| Formula | Symmetry | Case | Theory | Remark | Result |
|---|---|---|---|---|---|
| alpha-beryllia | - | mobile electrons | HSE06 with spin–orbit coupling | - | thermopower at 600 K for a doping level of 1e+18 cm⁻³ -515 uV/K; thermopower at 600 K for a doping level of 1e+19 cm⁻³ -319 uV/K; thermopower at 600 K for a doping level of 1e+20 cm⁻³ -140 uV/K |
| monoclinic CsCu2Sc3Te6 | C2/m | mobile electrons | HSE06 with spin–orbit coupling | - | thermopower at 600 K for a doping level of 1e+18 cm⁻³ -349 uV/K; thermopower at 600 K for a doping level of 1e+19 cm⁻³ -425 uV/K; thermopower at 600 K for a doping level of 1e+20 cm⁻³ -240 uV/K; thermopower at 600 K for a doping level of 1e+21 cm⁻³ -78 uV/K |
| ZnAl2Se4 | Fd-3m | holes | HSE06 with spin–orbit coupling | - | thermopower at 600 K for a doping level of 1e+18 cm⁻³ 731 uV/K; thermopower at 600 K for a doping level of 1e+19 cm⁻³ 532 uV/K; thermopower at 600 K for a doping level of 1e+20 cm⁻³ 334 uV/K; thermopower at 600 K for a doping level of 1e+21 cm⁻³ 134 uV/K |
| orthorhombic C2H6KN4O4P | Fdd2 | mobile holes (h⁺) | r2SCAN with spin–orbit coupling | The holes are so heavy that they may hop rather than move in bands, which the calculation assumes | thermopower at 600 K for a doping level of 1e+18 cm⁻³ 809 uV/K; thermopower at 600 K for a doping level of 1e+19 cm⁻³ 611 uV/K; thermopower at 600 K for a doping level of 1e+20 cm⁻³ 412 uV/K; thermopower at 600 K for a doping level of 1e+21 cm⁻³ 209 uV/K |